- cubic PbTiO3 in Pm-3m: sX-LDA calculated min. direct gap 2.691 eV, median of the optical transition energies 6.893 eV
- monoclinic Cd2Cl6Mg in C2/m: revM11 calculated min. direct gap 10.72 eV
- Al4C2SSe in I-4: M06-SX calculated min. direct gap 2.440 eV, hole effective mass (harmonic mean over directions) 0.446 mₑ
- trigonal Al6AsNP4 in P3m1, at 2 GPa: HSE06 calculated min. direct gap 1.071 eV, median of the optical transition energies 6.051 eV
- monoclinic BaFS2Sb in P2_1/c: evGW0@r²SCAN calculated min. direct gap 3.373 eV
- C4H3Cl2NS in P21/c, at 6 GPa: HSE06+D3(BJ) calculated min. direct gap 3.669 eV, hole effective mass (harmonic mean over directions) 1.593 mₑ
- monoclinic As2BiCa4Mg2Sb in Cm: PBE0 calculated min. direct gap 2.302 eV
- cubic CsPbBr3 in Pm-3m: GW (G0W0 from LDA) calculated min. direct gap 2.449 eV